Mg-doped antipolar orthorhombic Pbca HfO2 with 3.12% Mg on the cation sites and 1.56% charge-compensating O vacancies on the O sites, in-plane cell vectors of the polar phase's (001) plane scaled by +1% biaxial strain, own orientation of lowest energy, one special quasi-random Hf31MgO63 cell by LDA (remark: not checked against measurements) -> energy relative to the polar Pca21 film -20.2 meV per formula unit
HfZrO4 [Pc], Al on Zr's site next to interstitial H, polar orthorhombic phase, Hf and Zr in alternate (001) planes, charge 0 by r²SCAN -> Bader charge of O (one atom 3.6 Å from the defect's centre) -1.33 e, Bader charge of Hf (one atom 4.1 Å from the defect's centre) 2.65 e
Fe on Hf's site in free-standing monolayer 1T-HfS2 by r²SCAN+rVV10+SOC (remark: such values missed their lab check) -> transition level above valence band (0/-1) 0.46 eV, transition level below conduction band (0/-1) 1.10 eV, transition level relative to the vacuum level (0/-1) -6.18 eV, transition level above valence band (-1/-2) 1.70 eV, transition level below conduction band (-1/-2) -0.14 eV, transition level relative to the vacuum level (-1/-2) -4.94 eV
amorphous InGaZnO4 of low density (4.75 g/cm³), Zn atom (bonded to 4 O at 1.94 to 2.12 Å), defect-free, quenched sample 5 by r²SCAN (remark: such values missed their lab check; a learned potential made the glass) -> quadrupole coupling C_Q of ⁶⁷Zn 23.9 MHz, field-gradient asymmetry η 0.47
In-doped Nb(110) (one substitutional dopant, site 2.2 Å below the surface) by rev-vdW-DF2 -> height of In above the clean surface's top atoms -2.25 Å, displacement of In from the lattice site 0.01 Å, distance from In to the nearest Nb 2.90 Å, Bader charge of In -0.50 e, largest displacement of a host atom 0.13 Å
non-crystalline In–Ga–Zn oxide with [In]:[Ga]:[Zn] = 2:3:1, In atom (bonded to 6 O; 3.37 Å from the defect) at interstitial H (charge +1; as a hydroxyl; nearest metals Ga at 2.4 Å, Ga at 2.7 Å, In at 2.7 Å, Zn at 2.8 Å and Ga at 2.9 Å) by r²SCAN (remark: such values missed their lab check, which had only other elements; a learned potential made the glass) -> quadrupole coupling C_Q of ¹¹⁵In 108 MHz, field-gradient asymmetry η 0.62
amorphous SiO2 with 4.1 OH per nm², reaction [C4H10O2Si]H* + HfCl4 → [C4H10O2Si]HfCl3* + HCl at a full inhibitor layer of butyltrihydroxysilane (bound by Si(nBu)(OH)3 + H* → SiC4H11O2* + H2O; 2.8 per nm²), less one molecule per cell,, 1.45 nm² cell by r²SCAN+rVV10 (remark: one patch of a glass that a learned potential made; the slab has a lower form) -> Bader charge of the reacting O atom at the transition state -1.50 e, Bader charge of the reacting H atom at the transition state 0.46 e, Bader charge of the reacting Hf atom at the transition state 2.55 e, Bader charge of the reacting Cl atom at the transition state -0.48 e
amorphous Ta2O5 with 4.7 OH/nm², bis(ethylcyclopentadienyl)ruthenium adsorbed on a full inhibitor layer of acetylacetone (enol) (bound by Hacac + OH* → C5H7O2* + H2O; 3.1 per nm²), A = 1.27 nm² per cell by rev-vdW-DF2//r²SCAN+rVV10 (remark: not checked against measurements; crowded by its periodic images; one patch of a glass that a learned potential made; the slab has a lower form) -> molecular adsorption energy (negative if bound) -0.80 eV
Al2O3, recoiling Al atom, corundum structure, bonded to 6 O, 190-atom cell at 0 K, kicked along [1 -0.12 -0.88 -0.05], 38° from pointing at a bonded neighbour, on a line that passes 0.8 Å from the Al atom 2.7 Å ahead by r²SCAN molecular dynamics -> greatest kinetic energy of any other atom (after a recoil of 88.7 eV) 26.2 eV
wurtzite AlN with 16.7% Mg and 8.33% Ta on the cation sublattice, (0001) film, +1% epitaxial strain, one Al36Mg8Ta4N48 SQS supercell by r²SCAN+rVV10 (remark: this method missed its lab check) -> electromechanical coupling kt² 15.2 %
β-gallium oxide [No. 12], Ag_Ga, 6-fold O-coordinated Ga site, mean distance 2.00 Å, total magnetic moment 2 μB for q = 0 and 1 μB for q = -1 by HSE -> mass-weighted displacement ΔQ between the charge states (0/-1) 2.05 amu^½ Å, largest displacement of an atom between the charge states (0/-1) 0.26 Å
the reaction Ru(Me-amd)2(CO)2* → Ru(Me-amd)(CO)2* + Me-amd* on Ru(0001) precovered with 5.0 H per nm², 1.59 nm² cell, Me-amd: N,N'-dimethylacetamidinate by harmonic transition-state theory on r²SCAN+rVV10//rev-vdW-DF2 (remark: the same calculation in rev-vdW-DF2 missed its lab check on clean surfaces' barriers; the search may have missed a lower arrangement of the layer; DFT didn't follow the whole path; may be too fast, as any rise to the separated fragments isn't counted) -> log10 of the forward rate constant in s⁻¹ (200 °C) 11.3, log10 of the forward rate constant in s⁻¹ (300 °C) 11.7, log10 of the forward rate constant in s⁻¹ (400 °C) 12.0, log10 of the reaction probability per collision from the gas (300 °C, if the layer doesn't block it) 0.0
zinc-blende gallium phosphide, (V_Ga + V_P) complex, q = -3, S = 1/2, approximate Cs symmetry by r²SCAN on HSE06 geometries -> net spin on all the Ga atoms 0.64 electrons, net spin on all the P atoms 0.36 electrons
pristine molybdenum (110) substrate, C atom (in C4H9S; bonded to 2 H, C and S) of reacted BuSH (split into C4H9S (on Mo) and H (on Mo)), adsorbed at an areal density of 0.89/nm² by PBEsol ΔSCF on r²SCAN+rVV10 geometries (remark: its lab check passed, but had no case like this; other products may be lower) -> core-level C 1s binding energy (from the Fermi level, calibrated to one measured line) 284.83 eV
scandium trialuminide [No. 221], Na diffusion via vacancies, substitutional on the Al site, paired with V_Al by PBEsol on r²SCAN geometries (remark: the same calculation in r2SCAN missed its lab check) -> activation energy of diffusion at a fixed vacancy concentration 0.99 eV
the gas-phase reaction Cr(CO)4 → Cr(CO)3 + CO by ωB97M(2)//PBE0-D3(BJ) (remark: this method missed its lab check; far from the other functionals; a ground state's spin is unsure) -> bond dissociation enthalpy at 298 K 256.7 kJ/mol
gas-phase dissociation BMeI⁻ → BI + CH3⁻ by ωB97M-V//ωB97X-D3(BJ) (remark: not checked against measurements) -> dissociation energy at 0 K 4.03 eV
initially bare β-Si3N4(10-10), after adsorbing 1.5 HF per nm², reaction HF(g) → HF(surface, split or whole), 1.32 nm² cell by HSE06//r²SCAN+rVV10 (remark: not checked against measurements; a rebuilt layer, which a real surface needn't reach) -> mean reaction energy (from zero up to this coverage) -4.74 eV, mean reaction energy (from 0.8 per nm² up to this coverage) -4.86 eV
gas-phase dissociation GaCl2(dmp)⁺ → GaCl(dmp)⁺ + Cl, dmp: 3-dimethylaminopropyl by ωB97M-V//ωB97X-D3(BJ) (remark: not checked against measurements) -> dissociation energy at 0 K 1.68 eV
tetragonal (P42/nmc) Hf0.5Zr0.5O2 with Al on 6.25% of the cation sites and Ta on 6.25% of the cation sites, clamped to the polar phase's (001) plane at +2% biaxial strain, in its own lowest orientation, one quasi-random Hf14Zr14Al2Ta2O64 cell by r²SCAN+rVV10 (remark: the tetragonal cell is distorted, and is tetragonal only on average) -> volume per cation site 34.22 Å³, mean in-plane stress (positive if tensile) 4.6 GPa
zinc blende AlN doped with 33.3% Er on the cation sites, fully relaxed, single Al32Er16N48 SQS by r²SCAN+rVV10 -> effective coordination number of Al 4.0, mean bond length of Al 1.920 Å, effective coordination number of Er 4.0, mean bond length of Er 2.205 Å, effective coordination number of N 3.5, mean bond length of N 1.966 Å
aqueous half-reaction [MnO3(OH)] + H⁺ + e⁻ ⇌ [MnO2(OH)2] by ωB97M-V/SMD//B3LYP-D4 with no outer waters (remark: this method missed its lab check; the method's mean absolute error on like measurements is 0.49 V) -> standard reduction potential vs SHE 2.03 V
added Ge atom in a-SiN:H (H content 20 at.%), charge state q = +1, electron chemical potential at midgap, average over the cells' most stable sites by r²SCAN+rVV10 on r²SCAN geometries (remark: not checked against measurements; the glass is a bond-switching model; the guest binds to a flaw of the glass in some cells) -> solution energy (against bulk Ge) 2.47 eV, solution energy (against a free Ge atom) -1.58 eV
non-crystalline In–Ga–Zn oxide with [In]:[Ga]:[Zn] = 2:1:1, O atom (bonded to 3 In at 2.04 to 2.17 Å), defect-free, melt-quenched sample 7 by r²SCAN with semicore states (remark: such values missed their lab check; a learned potential made the glass; the sign means little, as η is near 1) -> quadrupole coupling C_Q of ¹⁷O -4.86 MHz
hydrogenated a-SiCN containing 39 atom % H (Si36N22C28H54 supercell), reaction Si-C + H2 → Si-H + H-C of one molecule with one Si-C bond, at a representative 1.92 Å Si–C bond, with the attacked Si coordinated by 2 N and 2 C, and the leaving C by 4 Si at 98°, 106° and 108° to that bond by transition-state theory on r²SCAN+rVV10 (remark: not checked against measurements; the glass is a bond-switching model; other bonds change too; may be several orders of magnitude too high; no tunnelling or back reaction) -> log10 of the rate constant in s⁻¹ (once the molecule is beside the bond, 25 °C) -50.5, log10 of the rate per bond in s⁻¹ (in equilibrium with the gas at 1 bar, 25 °C) -52.7
gas-phase H⁺ formation via e⁻ + PH → P + H⁺ + 2e⁻ by CCSD(T)//ωB97X-D3(BJ) (remark: not checked against measurements) -> thermochemical threshold energy at 0 K 16.59 eV
rutile (titanium dioxide), Nb_Ti by HSE (remark: less sure for a partly filled d or f shell; the host's gap is unsure; this method missed its lab check) -> transition level above valence band (+1/0) 3.15 eV, transition level below conduction band (+1/0) 0.26 eV; vs observed: TiO2 (phase not stated): defect level below the conduction band 0.05 eV (for Nb, donor, approximate ionization energy)
Cl on O's site in amorphous Ga-Zn oxide (Ga:Zn = 1:2), charge +1, as a chloride ion, with Cl bonded to Zn at 2.23 Å, Zn at 2.30 Å by r²SCAN (remark: a learned potential made the glass) -> highest harmonic wavenumber of the defect's atoms, with the host held 272 cm-1, Bader charge of that Cl -0.62 e
gas-phase abstraction Ru(dmbd)(CO)3 + H → Ru(CH3C(CH2)C(CH2)CH2)(CO)3 + H2, dmbd: 2,3-dimethylbutadiene by transition-state theory with Eckart tunneling on ωB97M-V//ωB97X-D3(BJ) (remark: not checked against measurements) -> log10 of the reaction probability per collision (100 °C, high-pressure limit) -6.6, log10 of the reaction probability per collision (200 °C, high-pressure limit) -5.8, log10 of the reaction probability per collision (300 °C, high-pressure limit) -5.2, log10 of the reaction probability per collision (400 °C, high-pressure limit) -4.7
gaseous PdOCl, name: chlorooxopalladium by ωB97M-V//ωB97X-D3(BJ) (remark: not checked against measurements; spin-contaminated) -> vertical ionization energy 10.65 eV, adiabatic ionization energy 10.61 eV
non-crystalline In–Ga–Zn oxide with [In]:[Ga]:[Zn] = 1:2:1, O atom (bonded to 2 Ga and 1 Zn; to 3 Ga and 1 Zn without the defect; 2.49 Å from the defect) at an O vacancy holding one H (charge +1; as H on metal; the missing O was bonded to 1 In, 2 Ga and 1 Zn; nearest metals Ga at 1.8 Å, Ga at 2.1 Å, In at 2.2 Å, Zn at 2.4 Å and Zn at 3.6 Å) by HSE06 on r²SCAN geometries (remark: such values missed their lab check; a learned potential made the glass) -> quadrupole coupling C_Q of ¹⁷O -5.70 MHz
a-BN with sp² hybridization, one NH3 molecule by r²SCAN+rVV10 (remark: not checked against measurements; the glass is a bond-switching model; for the intact gas, which may also react with the glass; in some cells a lower path may be missing, or the barrier is only a lower bound for its path, or one of the path's saddles is unconfirmed, so the barrier may be too low, or counted from a lower form of the glass) -> barrier to diffusion (highest point of the easiest path through the glass, relative to the lowest site, median over 5 cells) 4.43 eV, barrier to diffusion with zero-point energy (highest point of the easiest path through the glass, relative to the lowest site, median over 5 cells) 4.43 eV